Formula & System & Method & Remark & Result \\
\hline
free-standing (0001) film of 9 cation layers cut from layered hexagonal (P63/mmc) AlN & indexed on a 3.3 × 3.3 × 4.1 Å cell, bare & r2SCAN+rVV10 & not checked against measurements & mean bond length in cation plane 1 from each surface, averaged over both sides 1.922 Å; mean bond length in cation plane 2 from each surface, averaged over both sides 1.946 Å; mean bond length in cation plane 3 from each surface, averaged over both sides 1.943 Å; mean bond length in cation plane 4 from each surface, averaged over both sides 1.943 Å; mean bond length in cation plane 5 from each surface, averaged over both sides 1.943 Å \\
vacuum-separated ZrO2 (101) slab containing 8 cation planes and constructed from the non-centrosymmetric orthorhombic structure (space group Pca2_1) & polar axis c, at +1.5% biaxial strain, with 1 × (OH⁻ added on the positive face and H⁺ added on the negative face) per 38 Å² cell & r2SCAN+rVV10 & not checked against measurements & bond length averaged over cation layer 1 counting inward from the face toward which the polarization points 2.101 Å; bond length averaged over cation layer 2 counting inward from the face toward which the polarization points 2.133 Å; bond length averaged over cation layer 3 counting inward from the face toward which the polarization points 2.156 Å; bond length averaged over cation layer 4 counting inward from the face toward which the polarization points 2.155 Å; bond length averaged over cation layer 5 counting inward from the face toward which the polarization points 2.157 Å; bond length averaged over cation layer 6 counting inward from the face toward which the polarization points 2.155 Å \\
a free-standing (101) film of 8 cation layers cut from polar orthorhombic (Pca21) HfO2 & polar axis c, with 3 H2O taken up on each face and 1 × (H⁺ taken off on the positive face and H⁺ added on the negative face) per 36 Å² cell & r2SCAN+rVV10 & not checked against measurements & bond length averaged over cation layer 1 counting inward from the face toward which the polarization points 2.091 Å; bond length averaged over cation layer 2 counting inward from the face toward which the polarization points 2.153 Å; bond length averaged over cation layer 3 counting inward from the face toward which the polarization points 2.129 Å; bond length averaged over cation layer 4 counting inward from the face toward which the polarization points 2.130 Å; bond length averaged over cation layer 5 counting inward from the face toward which the polarization points 2.132 Å; bond length averaged over cation layer 6 counting inward from the face toward which the polarization points 2.131 Å \\
a free-standing (201) film of 5 cation layers cut from antipolar orthorhombic (Pbca) Hf0.5Zr0.5O2 & indexed on a 10.0 × 5.2 × 5.1 Å cell, Hf and Zr in alternate planes, bare & r2SCAN+rVV10 & not checked against measurements; it may have no barrier to the lower form; only metastable & average bond length in cation layer 1 from the surface with the higher vacuum level 2.079 Å; average bond length in cation layer 2 from the surface with the higher vacuum level 2.137 Å; average bond length in cation layer 3 from the surface with the higher vacuum level 2.159 Å; average bond length in cation layer 4 from the surface with the higher vacuum level 2.143 Å; average bond length in cation layer 5 from the surface with the higher vacuum level 2.061 Å \\